monoclinic Ni$_{4}$ZnAl [C2/m, monoclinic], Co$_{\mathrm{Ni}}$ (next to 3 Al, 7 Ni and 2 Zn), 1 out of 24 by DFT (r2SCAN) → near-Fermi-level density of states (DOS, window half-width ≈ 0.4 eV) 0.950 states/eV per atom, degree of spin polarisation around E$_{F}$ -9.94 %, net μ$_{spin}$ per cell 2.653 μ_B, maximum local spin moment 1.830 μ_B